Calculated properties

compound; space group; functional; result
Pb7S3SeTe3; R3m; DFT (r2SCAN); V/N 30 Å3/atom
TiZrTaSe6; P3m1; rVV10; calculated VBM–CBM gap 0.0 eV